DFT results

crystal  symmetry  theory  remark  ΔH_mix relative to Hf2ZrN3 (C2/m) and Hf2ZrC3 (C2/m) [meV/atom]
Hf4Zr2CN5  #8  vdW-DF-C09  doubtful: it includes the strain energy of another functional's geometry  -26.98